{"formula": "RbNbTeO6(121) surface", "sg": "Imma", "xc": "r2SCAN meta-GGA", "remark": "may be polar", "E_surf [J/m^2]": 1.0}
{"formula": "Bi2S3(0001) surface", "sg": "R-3m", "xc": "r²SCAN+D4", "E_surf [J/m^2]": 0.1}
{"formula": "Cu2ZnGeTeS3", "sg": "Cm", "case": "(001) surface", "xc": "r2SCAN meta-GGA", "remark": "may be polar", "E_surf [J/m^2]": 0.9}
{"formula": "Cu6Sn5(11-1) surface", "sg": "C2/c", "xc": "r2SCAN meta-GGA", "E_surf [J/m^2]": 0.9}
{"formula": "Th2In", "sg": "I4/mcm", "case": "(101) surface", "xc": "r2SCAN meta-GGA", "E_surf [J/m^2]": 1.2}
{"formula": "ZnTiNb2O8(100) surface", "sg": "P2", "xc": "r2SCAN meta-GGA", "E_surf [J/m^2]": 1.2}
{"formula": "δ-TaN(110) surface", "xc": "r2SCAN meta-GGA", "remark": "perhaps lowered by a distortion", "E_surf [J/m^2]": 1.6}
{"formula": "BaLa4Ti4O15(10-10) surface", "sg": "P3c1", "xc": "r2SCAN meta-GGA", "E_surf [J/m^2]": 1.2}
{"formula": "Rb2HgAsI6(210) surface", "sg": "Fm-3m", "xc": "r²SCAN+rVV10", "E_surf [J/m^2]": 0.2}
{"formula": "Ba(O2)2", "sg": "C2/c", "case": "(021) surface", "xc": "r2SCAN meta-GGA", "E_surf [J/m^2]": 0.3}
{"formula": "Rb2ThMo3O12(130) surface", "sg": "C2/c", "xc": "r2SCAN meta-GGA", "E_surf [J/m^2]": 0.3}
{"formula": "LaMg8Al4(100) surface", "sg": "I4/mmm", "xc": "r2SCAN meta-GGA", "E_surf [J/m^2]": 0.8}
{"formula": "Cu3TeS2(001) surface", "sg": "C2/m", "xc": "r2SCAN meta-GGA", "E_surf [J/m^2]": 0.2}
{"formula": "Mo3Mn3B8(015) surface", "sg": "Pmm2", "xc": "r2SCAN meta-GGA", "E_surf [J/m^2]": 2.2}
{"formula": "TaSb3O7(011) surface", "sg": "P1", "xc": "r²SCAN+rVV10", "E_surf [J/m^2]": 0.5}
{"formula": "ZnSnSb2", "sg": "I-42d", "case": "(101) surface", "xc": "r2SCAN meta-GGA", "E_surf [J/m^2]": 0.6}